Calculated properties

Q: What does r²SCAN give for the lutetium-sulfur pair (Lu$_{Hf}$–S$_{O}$) in baddeleyite-type HfO$_2$ (charge -1, on the O site with 3 Hf at 2.04 to 2.14 Å, atom: Hf with 6 O at 2.05 to 2.28 Å and 1 S at 2.37 Å, 2.4 Å from the defect)?
A: The Bader charge of Hf (ground state) is 2.54 e and the change in the Bader charge of Hf (from the perfect crystal) is -0.12 e.